First-principles data

[the study of a defect (r²SCAN+rVV10, against HSE06's band edges)] beta-arsenic(III) telluride (R-3m), copper interstitial defect: defect formation energy at mid-gap under the most favorable growth conditions = 0.73 eV, energy to form the interstitial from its elemental reservoir at a mid-gap Fermi level = 0.59 eV
[r2SCAN] AgPd9Ta2 (I4/mmm): formation energy from the elements = -0.37 eV atom⁻¹
[HSE06] In2AgSbTe2 (I-4m2): calculated E_gap = 0.50 eV
[r2SCAN] TiFe3Bi3BaO12 (P1): maximum magnetic moment on an individual atom = 3.68 μB, μ0M = 0.00 T, magnetic energy difference ΔE = E_other − EFM (lowest-energy other order) = -134.7 meV per magnetic atom
[r2SCAN] C14 Be2Fe (P6_3/mmc): shear modulus G = 157 GPa, Young's modulus (Y) = 351 GPa
[HSE06] SnHgAg2SeS3 (Cm): calculated Eg^dir = 0.80 eV, calculated Eg^SOC = 0.80 eV
[r2SCAN] B2 zirconium cobalt (110) (remark: on (110), nearest to Co and Zr): r2SCAN dissociative adsorption energy of H2O (adjacent fragments) = -3.23 eV
[HSE06] lanthanum oxyselenide (P-3m1): calculated E_gap = 3.39 eV
[r2SCAN] rock-salt titanium mononitride (Fm-3m), treated as non-magnetic: formation energy from the elements = -1.94 eV atom⁻¹ [observed: TiN (fcc, Fm-3m): formation enthalpy -338 kJ/mol]
[r2SCAN] MgAg12Zn6 (R-3), (5-3-22) surface: vacuum work function = 4.14 eV
[r2SCAN] Zr8N5 (C2/m), (11-1) surface: surface energy γ = 2.07 J m-2
[r²SCAN+rVV10] silver antimony diselenide (102) (Pnma) (remark: perhaps lowered by a distortion): surface energy γ = 0.38 J m-2
[r2SCAN] NiSrBa (C2/m), neutral vacancy on the nickel sublattice: vacancy-induced change in total magnetic moment = 1 μB
[r2SCAN] Ag3BiTe3 (R-3): electronic dielectric permittivity εel (r2SCAN meta-GGA) = 20.07
[r2SCAN] Hf4AlN2 (Cmcm), (130) surface: vacuum work function = 3.77 eV
[r2SCAN] Hf15NiO32 (-311) (P1), treated as non-magnetic: surface energy γ = 1.35 J m-2